Crystal & Symmetry & System & Functional & VBM depth below vacuum [eV] & measured \\
\hline
KZrSe$_2$F(010) slab & #11 & 7.7 Å film & r²SCAN+SOC & 5.57 & - \\
Cs$_2$PaF$_7$(001) slab & #15 & 10.4 Å film & HISS & 10.15 & - \\
magnesium monoxide(11$\bar{2}$0) slab & #186 & 4.9 Å film & HSE06 & 6.29 & MgO (Fm-3m): ionisation energy 6.7 eV (MIES) \\
Ag$_2$CuPS$_4$(100) slab & #82 & 5.5 Å film & HSE06 & 6.19 & - \\
Zn5S4Te & I-4 & (100) surface, 8.7 Å film & r²SCAN+D3(BJ) & 5.85 & - \\
CdHgS$_2$(010) slab & #26 & 21.5 Å film & WC & 5.80 & - \\
InAl2NAs2 & - & (11-20) film, about 8 Å thick (on the ordered crystal's own axes), with Sb for the outermost As & r²SCAN & 5.39 & - \\
Sr$_3$SSe$_2$(11$\bar{2}$0) slab & #164 & 4.3 Å film & LDA & 4.49 & - \\
B5N4P & I-4 & (100) surface, 9.0 Å film & r²SCAN & 5.36 & - \\
Hf$_3$Ti$_2$S$_4$Se$_6$ & #8 & atomically thin sheet, 1 layer & HSE06+D3(BJ) & 6.03 & - \\
LiCrBr$_4$ & #10 & atomically thin sheet, 2 layers & r²SCAN+rVV10 & 6.71 & - \\
fergusonite lutetium orthoniobate(010) slab & #15 & 10.8 Å film & HISS+SOC & 8.93 & - \\